DFT results

Na2Ni3In7 [P-3m1, no. 164] by r2SCAN meta-GGA => formation enthalpy -0.19 eV per atom
Li4NbS2Cl3 [P-6m2] by HSE06+D3 => calculated Eg (direct) 1.87 eV, ρ_calc 3.25 g/cc, ΔE vs. competing phases 28 meV/atom
KCaSb [F-43m, no. 216] by r2SCAN+rVV10 => net magnetization 0.00 μB per atom
CeScSi [I4/mmm] by DFT (PBE) => ρ_calc 4.95 g/cc, ΔE vs. competing phases 68 meV/atom, cohesive energy (E_coh) 4.89 eV per atom, N(EF) 2.56 per eV per atom
TlCuMn3Se4 [Cmme] by r2SCAN meta-GGA => ρ_calc 5.30 g/cc, ΔE vs. competing phases 34 meV/atom, cohesive energy (E_coh) 3.58 eV per atom
BaMgTe2 [I4/mcm, no. 140] by r2SCAN+rVV10 => ρ_calc 5.25 g/cc, ΔE vs. competing phases 51 meV/atom, cohesive energy (E_coh) 3.79 eV per atom
CsAg2I3 [P-4m2, no. 115] by r2SCAN+rVV10 => ρ_calc 5.26 g/cc, ΔE vs. competing phases 18 meV/atom, cohesive energy (E_coh) 2.68 eV per atom
ThRuSi [I41md, no. 109] by r2SCAN meta-GGA => net magnetization 0.00 μB per atom
Ca2FeTcO6 [P21/c, no. 14] by r2SCAN meta-GGA => formation enthalpy -2.39 eV per atom
ZrReB [Pmma, no. 51] by r2SCAN meta-GGA => ρ_calc 11.61 g/cc, ΔE vs. competing phases 231 meV/atom, cohesive energy (E_coh) 6.98 eV per atom, N(EF) 0.55 per eV per atom
α-molybdenum disilicide, compare: mixture by RPBE => GGA-RPBE energy gap 0.00 eV
cesium selenide [Pbca, no. 61] by r2SCAN meta-GGA => formation enthalpy -1.25 eV per atom
K2PdCl5 [P4/mmm, no. 123] by HSEsol => volume 28.2 A^3/atom
Rb4ScCr2F12 [Imma, no. 74] by r2SCAN+U => transport spin polarization for the optimal current direction 0.0 %, maximum altermagnetic spin splitting 0.00 eV, average AM spin splitting 0.000 eV
Rb2MgSe2 [Ibam, no. 72] by r2SCAN+rVV10 => formation enthalpy -1.46 eV per atom
YCoNi2 [R-3m, no. 166] by r2SCAN meta-GGA => ρ_calc 7.67 g/cc, ΔE vs. competing phases 55 meV/atom, cohesive energy (E_coh) 4.77 eV per atom, N(EF) 0.85 per eV per atom